Calculated properties

Formula & Symmetry & Functional & Remark & Result \\
\hline
AuInSb2 & P2/m & r2SCAN+rVV10 & - & width of the energy range where the principal components of Re ε differ in sign 0.00 eV; avg. Im ε$_{inter}$ for λ from 800 to 2500 nm 66 \\
Al$_{2}$ZnAu$_{4}$Ca & R$\bar{3}$m & DFT (r2SCAN) & - & unscreened Drude plasma energy 6.26 eV; smallest principal value of unscreened ħω_p 4.27 eV; lowest-energy plasmon 11.42 eV; Q$_{LSP}$ (−ε′/ε″) at 633 nm 0.82; solar absorptance α$_{s}$ (opaque) 26 %; fraction of daylight transmitted by a 10-nm-thick film 25 % \\
Er$_{2}$TeSe$_{2}$ & Immm & r2SCAN+rVV10 & - & DOS effective mass m$_{d}$* of the conduction band 0.48 m_e; effective DOS N$_{c}$ (T = 300 K) 8.2e+18 cm⁻³; energy difference between the first and second conduction bands 0.91 eV; m$_{h}$ 0.46 m_e; density of states effective mass of holes 0.74 m_e; N$_{v}$ at 300 K 1.6e+19 cm⁻³ \\
Ga$_{4}$IrRh$_{2}$Ca & R$\bar{3}$m & DFT (r2SCAN) & - & avg. Im ε$_{inter}$ for λ from 800 to 2500 nm 27 \\
Li3(NH)(NH2) & Pm & DFT (r2SCAN) & - & electron effective mass m* 0.51 m_e \\
Os$_{2}$BaO$_{8}$ & C2/m & r2SCAN+rVV10 & - & electric field gradient (EFG) V$_{zz}$ at barium nuclei -13.4 ×10²¹ V/m²; (V$_{xx}$ − V$_{yy}$)/V$_{zz}$ at the Ba site 0.18; magnitude of the Ba quadrupole coupling constant 76.2 MHz; highest Ba NQR frequency 38.3 MHz \\
Ga$_{16}$Pt$_{7}$Ti$_{6}$ & Fm$\bar{3}$m & DFT (r2SCAN) & - & d$_{NN}$(Pt–Ga) 2.51 Å; d$_{NN}$(Ti–Ga) 2.67 Å \\
ordered KIn$_{0.5}$Ga$_{0.5}$O$_{2}$ & I$\bar{4}$ & DFT (r2SCAN) & - & average Bader volume of K 19.1 Å³; average Bader volume of In 15.2 Å³; average Bader volume of Ga 9.3 Å³; average Bader volume of O 17.2 Å³ \\
VSn$_{2}$BaCl$_{8}$ & P$\bar{1}$ & r2SCAN+U+rVV10 shifted to the HSE06 gap & - & long-wavelength index of refraction 2.00; clamped-ion dielectric permittivity ε(∞) 4.01; refractive index n (λ = 589 nm) 2.07; static electronic birefringence 0.065; 589 nm birefringence 0.078; V$_{d}$ 21 \\
FeNbSi & Pnma & DFT (r2SCAN) & - & electric field gradient (EFG) V$_{zz}$ at silicon nuclei 0.43 ×10²¹ V/m²; (V$_{xx}$ − V$_{yy}$)/V$_{zz}$ at the Si site 0.09 \\
Ir$_{3}$MnNp$_{2}$ & R$\bar{3}$m & DFT (r2SCAN) & - & neptunium 6d occupation number per atom 2.6; barycentre of the filled part of the Np 6d band referenced to the Fermi energy -3.09 eV; neptunium 5f occupation number per atom 4.1; barycentre of the filled part of the Np 5f band referenced to the Fermi energy -1.05 eV; manganese 3d occupation number per atom 5.5; barycentre of the filled part of the Mn 3d band referenced to the Fermi energy -2.94 eV \\
PbLiF$_{3}$ & R3c & DFT (r2SCAN) & - & bulk elastic modulus 42 GPa \\
InLuF$_{6}$ & Fm$\bar{3}$m & r2SCAN+SOC & - & VB spin splitting 0.00 meV; coefficient α of the SOC-induced valence-band spin splitting 0.00 eV Å; spin splitting Δ$_{CB}$ 0.00 meV; k-linear conduction-band spin-splitting coefficient 0.00 eV Å \\
AgAu6In & Amm2 & DFT (r2SCAN) & - & optical reflectivity R at 450 nm 53 %; optical reflectivity R at 550 nm 70 %; optical reflectivity R at 633 nm 78 %; optical reflectivity R at 650 nm 79 % \\
C7H4OCl2 & P21 & r2SCAN+SOC & - & VB spin splitting 0.00 meV; spin splitting Δ$_{CB}$ 0.00 meV \\
Sr2YAu2 & P4/mbm & DFT (r2SCAN) & - & PDOS(E$_{F}$) of strontium 4d orbitals per eV per atom of Sr 0.50; PDOS(E$_{F}$) of yttrium 4d orbitals per eV per atom of Y 1.27; PDOS(E$_{F}$) of gold 5d orbitals per eV per atom of Au 0.041 \\
SnMnOCl$_{2}$ & Cmcm & r2SCAN+U+rVV10 shifted to the HSE06 gap & - & long-wavelength index of refraction 2.11; clamped-ion dielectric permittivity ε(∞) 4.43; refractive index n (λ = 589 nm) 2.19; static electronic birefringence 0.107; 589 nm birefringence 0.120; V$_{d}$ 17 \\
FeKP & P4/nmm & r2SCAN+rVV10 & - & average Bader volume of K 37.2 Å³; average Bader volume of Fe 12.2 Å³; average Bader volume of P 29.1 Å³ \\
Sr$_{4}$SbAsO & I4mm & r2SCAN+rVV10 & - & G 31.5 GPa; modulus of elasticity 77.1 GPa; Poisson ratio 0.23; ρ 4.62 g cm⁻³; bulk modulus of elasticity 46.5 GPa; universal anisotropy factor A$_{U}$ 0.08 \\
CdH$_{2}$SCl$_{2}$ & Cmc2$_{1}$ & r2SCAN+rVV10 shifted to the HSE06 gap & - & energy at which direct absorption first reaches 1 per micrometre 4.88 eV; calculated energy difference ΔE (absorption onset minus band gap) 0.15 eV; energy at which direct absorption first reaches 10 per micrometre 5.58 eV; direct optical absorption coefficient α at λ = 589 nm 0.00 per μm; maximum theoretical PV efficiency for a 0.5-micrometer-thick absorber (direct absorption only) 0.0 % \\
Nb3WIr4 & Pmmm & DFT (r2SCAN) & - & average partial charge on niobium by Bader partitioning 1.29 e; average partial charge on tungsten by Bader partitioning 0.70 e; average partial charge on iridium by Bader partitioning -1.15 e \\
Nb$_{2}$Ti$_{2}$C$_{3}$ & C2/m & DFT (r2SCAN) & metallic, and in good metals electrons carry most of the heat & electronic thermal conductivity from the Wiedemann–Franz law at 300 K 26 W m⁻¹ K⁻¹; ratio of bulk to shear moduli (K/G) 1.63; longitudinal sound velocity 8.00 km/s; transverse sound velocity 4.65 km/s; average sound velocity 5.15 km/s; Debye temperature T$_{D}$ 670 K; theoretical minimum κ$_{L}$ 1.8 W m⁻¹ K⁻¹ \\
In$_{3}$PdRh$_{2}$La$_{3}$ & P$\bar{6}$2m & DFT (r2SCAN) & - & PDOS(E$_{F}$) of lanthanum 5d orbitals per eV per atom of La 0.63; PDOS(E$_{F}$) of lanthanum 4f orbitals per eV per atom of La 0.080; PDOS(E$_{F}$) of rhodium 4d orbitals per eV per atom of Rh 0.32; PDOS(E$_{F}$) of palladium 4d orbitals per eV per atom of Pd 0.17; PDOS(E$_{F}$) of indium 5s orbitals per eV per atom of In 0.029; PDOS(E$_{F}$) of indium 5p orbitals per eV per atom of In 0.51 \\
Mn(IO3)2 & P21 & DFT (r2SCAN) & - & manganese 3d occupation number per atom 5.1; occupied Mn 3d band center relative to the valence band maximum -1.72 eV; iodine 5p occupation number per atom 2.1; occupied I 5p band center relative to the valence band maximum -6.67 eV; oxygen 2p occupation number per atom 4.9; occupied O 2p band center relative to the valence band maximum -4.10 eV \\
IrMgLaGe$_{2}$ & I$\bar{4}$m2 & DFT (r2SCAN) & - & PDOS(E$_{F}$) of lanthanum 5d orbitals per eV per atom of La 0.58; PDOS(E$_{F}$) of lanthanum 4f orbitals per eV per atom of La 0.055; PDOS(E$_{F}$) of iridium 5d orbitals per eV per atom of Ir 0.60; PDOS(E$_{F}$) of germanium 4s orbitals per eV per atom of Ge 0.023; PDOS(E$_{F}$) of germanium 4p orbitals per eV per atom of Ge 0.23 \\
CsNpWO6 & Imma & DFT (r2SCAN) & - & ΔH$_{f}$ -2.7 eV per atom \\
SnInAgS$_{4}$ & Imma & DFT (r2SCAN) & - & stiffness matrix element C$_{44}$ 34.7 GPa; stiffness matrix element C$_{55}$ 38.1 GPa; stiffness matrix element C$_{66}$ 12.8 GPa \\
PuHgAgO$_{5}$ & C2/c & DFT (r2SCAN) & - & ΔH$_{f}$ -1.4 eV per atom \\
La3Cu3Ag & C2/m & DFT (r2SCAN) & - & average volume per atom 24 A^3/atom \\
C$_{12}$H$_{8}$MnN$_{2}$O$_{4}$ & C2/c & hybrid DFT (HSE06) & - & calculated band gap 3.2 eV \\
ReTmBa$_{2}$O$_{6}$ & Fm$\bar{3}$m & DFT (r2SCAN) & - & average partial charge on barium by Bader partitioning 1.58 e; average partial charge on thulium by Bader partitioning 2.15 e; average partial charge on rhenium by Bader partitioning 2.56 e; average partial charge on oxygen by Bader partitioning -1.31 e \\
La$_{6}$As$_{2}$P$_{3}$Se & C2/m & r2SCAN+rVV10 & - & plasma frequency ω$_{p}$ 2.82 eV; root-mean-square Fermi velocity 6.45 ×10⁵ m/s; ρ·λ 40.5 ×10⁻¹⁶ Ω m²; minimum plasma frequency 2.66 eV; plasma frequency along the direction where it is highest 2.93 eV; best-axis ρλ 37.0 ×10⁻¹⁶ Ω m² \\